Calculated properties

crystal	symmetry	method	result
NpIClF	R3m	r2SCAN+rVV10	magnitude of the Cl quadrupole coupling constant 0.451 MHz; highest zero-field quadrupole resonance frequency of the Cl nuclei 0.225 MHz; EFG tensor eigenvalue Vzz for F -5.56 ×10²¹ V/m²; ηQ(F) 0.00
Ca2GeIn2Sr	Cmcm	r²SCAN	shortest In–Ge distance 2.83 Å; shortest Ca–Ge distance 3.19 Å; shortest Sr–Ge distance 3.31 Å
RbGaSnF6	P3	r²SCAN	average volume per atom 16 Å³/atom
CrS8Sb3Tl3	R-3m	HSE	calculated bandgap energy 0.0 eV